First-principles data

Compound; Symmetry; System; Theory; Result
Mg2SSe; R3m; -; DFT-r2SCAN; electron effective mass 0.25 electron masses
Hf3ReS4Se4; P3m1; at 4 GPa; PBE+D3(BJ); "density of states within about 0.4 eV of the Fermi level 0.339 states/eV per atom; spin polarisation near the Fermi level 2.51 %; largest spin moment on one atom 0.179 μB"